Simulation summary

Calculations on an O atom (bonded to 1 In and 3 Zn; 3.04 Å from the defect) at interstitial H (charge +1; as a hydroxyl; nearest metals Zn at 2.3 Å, Zn at 2.5 Å, Zn at 2.5 Å, In at 2.6 Å and Zn at 2.7 Å) in indium zinc oxide (amorphous, 1 In per 2 Zn) with LAK on r2SCAN geometries (remark: such values missed their lab check; a learned potential made the glass) yield a ¹⁷O NMR quadrupolar coupling parameter C_Q of -2.48 MHz. Calculations on an O atom (bonded to 4 Zn at 1.90 to 1.98 Å) in gallium zinc oxide (amorphous, 1 Ga per 5 Zn) (quenched, defect-free, sample ID 4) with r2SCAN with semicore states (remark: such values missed their lab check; a learned potential made the glass) yield a ¹⁷O NMR quadrupolar coupling parameter C_Q of -1.71 MHz. Calculations on an O atom (bonded to 2 In and 1 Ga at 1.81 to 2.17 Å) in amorphous In-Ga-Zn-O (In:Ga:Zn = 2:1:1) (quenched, defect-free, sample ID 8) with LAK on r2SCAN geometries (remark: such values missed their lab check; a learned potential made the glass) yield a ¹⁷O NMR quadrupolar coupling parameter C_Q of 4.30 MHz. With LAK on r2SCAN geometries, we obtain for an O atom (bonded to 1 In and 2 Ga; 1.99 Å from the defect) at an O vacancy (charge +2; the missing O was bonded to 2 In and 1 Ga; nearest metals Ga at 2.3 Å, In at 2.5 Å, Zn at 2.6 Å, In at 2.9 Å and Zn at 3.2 Å) in amorphous InGaZnO4 (cooled at 3 K/ps) (remark: such values missed their lab check; a learned potential made the glass; includes a lasting rearrangement of the glass) a ¹⁷O NMR quadrupolar coupling parameter C_Q of 4.05 MHz. Calculations on an O atom (bonded to 1 Ga and 2 Zn; to 2 Ga and 2 Zn without the defect; 2.98 Å from the defect) at an O vacancy holding two H (charge +2; as one H on metal and a hydroxyl; the missing O was bonded to 2 Ga and 1 Zn; nearest metals Ga at 1.9 Å, Ga at 1.9 Å, Ga at 3.5 Å, Zn at 3.8 Å and Ga at 3.8 Å) in gallium zinc oxide (amorphous, 1 Ga per 1 Zn) with DFT-r2SCAN (remark: such values missed their lab check; a learned potential made the glass; includes a lasting rearrangement of the glass) yield a ¹⁷O NMR quadrupolar coupling parameter C_Q of -4.43 MHz and an electric field gradient asymmetry parameter of 0.39. With LAK on r2SCAN geometries, we obtain for an O atom (bonded to 2 In, 1 Ga and 1 Zn at 1.97 to 2.21 Å) in amorphous In-Ga-Zn oxide (In:Ga:Zn = 2:3:1) (defect-free, quenched sample 3) (remark: such values missed their lab check; a learned potential made the glass; the sign means little, as η is near 1) a ¹⁷O NMR quadrupolar coupling parameter C_Q of -1.77 MHz. With r2SCAN with semicore states, we obtain for an O atom (bonded to 2 Ga and 2 Zn at 1.85 to 2.27 Å) in gallium zinc oxide (amorphous, 2 Ga per 1 Zn) (quenched, defect-free, sample ID 5) (remark: such values missed their lab check; a learned potential made the glass) a ¹⁷O NMR quadrupolar coupling parameter C_Q of -3.32 MHz. Calculations on an O atom (bonded to 2 In, 1 Ga and 1 Zn at 1.90 to 2.28 Å) (the lower in coupling of 2 such) in amorphous In-Ga-Zn-O (In:Ga:Zn = 3:2:1) (quenched, defect-free, sample ID 5) with r2SCAN with semicore states (remark: such values missed their lab check; a learned potential made the glass) yield a ¹⁷O NMR quadrupolar coupling parameter C_Q of -3.03 MHz. With HSE06 on r2SCAN geometries, we obtain for an O atom (bonded to 2 Ga and 1 Zn; 2.65 Å from the defect) at an O vacancy with one H 3.1 Å away (charge -1; as H on metal; the missing O was bonded to 2 Ga and 1 Zn; the metals nearest to the vacant site are In at 1.8 Å, Zn at 2.1 Å, Ga at 2.7 Å, In at 3.0 Å and Ga at 3.1 Å) in amorphous In-Ga-Zn-O (In:Ga:Zn = 1:1:2) (remark: such values missed their lab check; a learned potential made the glass; it may ionize in a larger cell; metals trap two of the electrons, and in HSE06 such forms are almost never as stable as charge +1) a ¹⁷O NMR quadrupolar coupling parameter C_Q of -3.87 MHz. With LAK on r2SCAN geometries, we obtain for an O atom (bonded to 1 In and 2 Ga at 1.82 to 2.14 Å) (the lower in coupling of 2 such) in indium gallium oxide (amorphous, 1 In per 5 Ga) (quenched, defect-free, sample ID 6) (remark: such values missed their lab check; a learned potential made the glass) a ¹⁷O NMR quadrupolar coupling parameter C_Q of 4.94 MHz. Calculations on an O atom (bonded to 1 In and 3 Zn; 3.88 Å from the defect) at interstitial H (charge -1; as H on metal; nearest metals Zn at 1.6 Å, Zn at 1.7 Å, Zn at 2.8 Å, Zn at 3.1 Å and Zn at 3.2 Å) in indium zinc oxide (amorphous, 1 In per 3 Zn) with HSE06 on r2SCAN geometries (remark: such values missed their lab check; a learned potential made the glass; usually not the lowest form at this charge; includes a lasting rearrangement of the glass) yield a ¹⁷O NMR quadrupolar coupling parameter C_Q of 2.42 MHz. Calculations on an O atom (bonded to 1 In and 2 Ga; to 1 In, 1 Ga and 1 Zn without the defect; 3.44 Å from the defect) at interstitial H (charge -1; as a hydroxyl; nearest metals Zn at 2.4 Å, Ga at 2.5 Å, Zn at 2.6 Å, Ga at 2.6 Å and In at 3.1 Å) in amorphous In-Ga-Zn-O (In:Ga:Zn = 1:4:1) with DFT-r2SCAN (remark: such values missed their lab check; a learned potential made the glass; metals trap two of the electrons, and in HSE06 such forms are almost never as stable as charge +1; includes a lasting rearrangement of the glass) yield a ¹⁷O NMR quadrupolar coupling parameter C_Q of 6.04 MHz and an electric field gradient asymmetry parameter of 0.23. Calculations on an O atom (bonded to 2 Ga and 1 Zn; 2.61 Å from the defect) at two interstitial H from a split H2 (charge 0; as one H on metal and a hydroxyl; the metals nearest to either H are Ga at 1.6 Å, Ga at 2.4 Å, Ga at 2.5 Å, Zn at 2.8 Å and Ga at 3.0 Å) in gallium zinc oxide (amorphous, 5 Ga per 1 Zn) with DFT-r2SCAN (remark: such values missed their lab check; a learned potential made the glass) yield a ¹⁷O NMR quadrupolar coupling parameter C_Q of 3.76 MHz and an electric field gradient asymmetry parameter of 0.68. With r2SCAN with semicore states, we obtain for an O atom (bonded to 3 Ga at 1.86 to 2.02 Å) (the higher in coupling of 2 such) in amorphous Ga2O3 (defect-free, quenched sample 6) (remark: such values missed their lab check; a learned potential made the glass) a ¹⁷O NMR quadrupolar coupling parameter C_Q of 5.93 MHz. With LAK on r2SCAN geometries, we obtain for an O atom (bonded to 1 In and 2 Ga; 3.37 Å from the defect) at an O vacancy holding one H (charge +1; as H on metal; the missing O was bonded to 1 In and 2 Ga; nearest metals Ga at 1.9 Å, In at 2.2 Å, Ga at 2.3 Å, Ga at 3.1 Å and Ga at 3.7 Å) in indium gallium oxide (amorphous, 1 In per 2 Ga) (remark: such values missed their lab check; a learned potential made the glass) a ¹⁷O NMR quadrupolar coupling parameter C_Q of 5.09 MHz. Calculations on an O atom (bonded to 4 In; 3.54 Å from the defect) at interstitial H (charge -1; as a hydroxyl; nearest metals Zn at 2.4 Å, Zn at 2.5 Å, Zn at 2.6 Å, Zn at 2.8 Å and In at 3.3 Å) in indium zinc oxide (amorphous, 1 In per 1 Zn) with LAK on r2SCAN geometries (remark: such values missed their lab check; a learned potential made the glass; it may ionize in a larger cell; metals trap two of the electrons, and in HSE06 such forms are almost never as stable as charge +1) yield a ¹⁷O NMR quadrupolar coupling parameter C_Q of 2.41 MHz. Calculations on an O atom (bonded to 2 In and 2 Zn; 3.72 Å from the defect) at interstitial H (charge -1; as a hydroxyl; nearest metals Ga at 2.3 Å, In at 2.7 Å, Zn at 2.7 Å, In at 2.9 Å and In at 3.0 Å) in amorphous In-Ga-Zn-O (In:Ga:Zn = 2:1:3) with DFT-r2SCAN (remark: such values missed their lab check; a learned potential made the glass; the structure isn't a minimum in HSE06; it may ionize in a larger cell; metals trap two of the electrons, and in HSE06 such forms are almost never as stable as charge +1; the sign means little, as η is near 1) yield a ¹⁷O NMR quadrupolar coupling parameter C_Q of 1.63 MHz and an electric field gradient asymmetry parameter of 0.94. Calculations on an O atom (bonded to 3 In and 1 Zn at 1.87 to 2.35 Å) in indium zinc oxide (amorphous, 2 In per 1 Zn) (quenched, defect-free, sample ID 3) with LAK on r2SCAN geometries (remark: such values missed their lab check; a learned potential made the glass) yield a ¹⁷O NMR quadrupolar coupling parameter C_Q of 1.84 MHz. With DFT-r2SCAN, we obtain for an O atom (bonded to 1 In and 2 Ga; to 2 In and 2 Ga without the defect; 3.35 Å from the defect) at an O vacancy with one H 2.6 Å away (charge -1; as H on metal; the missing O was bonded to 3 In and 1 Ga; the metals nearest to the vacant site are In at 1.7 Å, Ga at 2.2 Å, In at 2.2 Å, Ga at 2.5 Å and Ga at 3.5 Å) in indium gallium oxide (amorphous, 2 In per 1 Ga) (remark: such values missed their lab check; a learned potential made the glass; metals trap two of the electrons, and in HSE06 such forms are almost never as stable as charge +1) a ¹⁷O NMR quadrupolar coupling parameter C_Q of 5.00 MHz and an electric field gradient asymmetry parameter of 0.41. With LAK on r2SCAN geometries, we obtain for an O atom (bonded to 1 In, 1 Ga and 2 Zn at 1.84 to 2.33 Å) in amorphous In-Ga-Zn-O (In:Ga:Zn = 2:1:2) (quenched, defect-free, sample ID 5) (remark: such values missed their lab check; a learned potential made the glass) a ¹⁷O NMR quadrupolar coupling parameter C_Q of 3.86 MHz. Calculations on an O atom (bonded to 2 In and 1 Ga; 3.25 Å from the defect) at interstitial H (charge -1; as a hydroxyl; nearest metals Ga at 2.3 Å, In at 2.4 Å, Ga at 2.6 Å, In at 2.6 Å and In at 3.4 Å) in indium gallium oxide (amorphous, 3 In per 1 Ga) with LAK on r2SCAN geometries (remark: such values missed their lab check; a learned potential made the glass; it may ionize in a larger cell; metals trap two of the electrons, and in HSE06 such forms are almost never as stable as charge +1) yield a ¹⁷O NMR quadrupolar coupling parameter C_Q of 4.88 MHz. Calculations on an O atom (bonded to 1 In, 1 Ga and 2 Zn; 2.70 Å from the defect) at interstitial H (charge -1; as a hydroxyl; nearest metals Ga at 2.3 Å, Zn at 2.5 Å, In at 2.6 Å, In at 2.8 Å and Zn at 2.8 Å) in amorphous In-Ga-Zn-O (In:Ga:Zn = 3:1:2) with HSE06 on r2SCAN geometries (remark: such values missed their lab check; a learned potential made the glass; it may ionize in a larger cell; metals trap two of the electrons, and in HSE06 such forms are almost never as stable as charge +1) yield a ¹⁷O NMR quadrupolar coupling parameter C_Q of -2.70 MHz. With LAK on r2SCAN geometries, we obtain for an O atom (bonded to 3 Zn; to 4 Zn without the defect; 1.56 Å from the defect) at interstitial H (charge +1; as a hydroxyl; nearest metals Zn at 2.4 Å, Zn at 2.5 Å, Zn at 2.5 Å, Zn at 2.6 Å and In at 2.7 Å) in indium zinc oxide (amorphous, 1 In per 5 Zn) (remark: such values missed their lab check; a learned potential made the glass; the sign means little, as η is near 1) a ¹⁷O NMR quadrupolar coupling parameter C_Q of -2.93 MHz. With r2SCAN with semicore states, we obtain for an O atom (bonded to 3 In at 2.08 to 2.13 Å) (the lower in coupling of 2 such) in amorphous In-Ga-Zn-O (In:Ga:Zn = 3:1:1) (quenched, defect-free, sample ID 8) (remark: such values missed their lab check; a learned potential made the glass) a ¹⁷O NMR quadrupolar coupling parameter C_Q of 4.94 MHz.